Crystal	Case	Method	Remark	Thermodynamic charge-state transition energy (+2/0) measured from the valence band top of amorphous HfO2 [eV]
defect complex V_O + 2 F near the heterointerface of an amorphous HfO2 film on amorphous SiO2	a-HfO2 side of interface 1, d = 2.0 Å	HSE	one site in one model; involves a charge at which the stack's own anions bond to each other; this method missed its lab check	1.11